formula	symmetry	case	functional	remark	result
dissociation of adsorbed MeCp into cyclo[C(CH2)CHCHCHCH]* and H* on Ir(100)	-	-	r2SCAN+rVV10//rev-vdW-DF2	not checked against measurements	reaction energy for separately adsorbed reactants and products -0.57 eV
wurtzite ZnO	P63mc	Mo on Zn's site, charge +3, spin 1/2, about Cs symmetry, nucleus: O with 4 Zn at 1.94 to 1.98 Å, 4.02 Å from the atom with the most spin, mean of 2 alike	HSE06	-	oxygen-17 hyperfine interaction tensor eigenvalue closest to zero -1.71 MHz; principal component of A(¹⁷O) with the second-largest magnitude -1.80 MHz; ¹⁷O A-tensor eigenvalue of largest magnitude -3.30 MHz; A_iso^core(¹⁷O) 0.25 MHz
amorphous In-Ga oxide (In:Ga = 1:5)	-	O atom (neighbours Ga at 1.84 Å (which has 4 O), Ga at 1.85 Å (5 O), In at 2.24 Å (5 O)), defect-free, quenched sample 3, 1 eV broadening, energy scale calibrated to ZnO's measured peak	LAK with a full core hole on r2SCAN geometries	such values missed their lab check; a learned potential made the glass	oxygen K-edge photoabsorption onset (defined by σ reaching 0.25 Mb) 532.11 eV; E_centroid (O K-edge XAS, 528–548 eV) 538.56 eV; 1st peak energy in O K-XANES (of 5 peaks) 533.9 eV; position of the 2nd of 5 oxygen K-edge absorption peaks 535.9 eV; position of the 3rd of 5 oxygen K-edge X-ray absorption peaks 538.1 eV; position of the 4th of 5 absorption peaks at the O K edge 540.1 eV
gaseous CrO2(OiPr)2	-	name: diisopropoxodioxochromium	ωB97M-V//ωB97X-D3(BJ)	not checked against measurements; the double hybrid and the other functionals disagree	vertical ionization energy 10.17 eV; EA_v 2.02 eV; adiabatic EA 2.84 eV; E(neutral) − E(anion) at the anion's equilibrium geometry 3.68 eV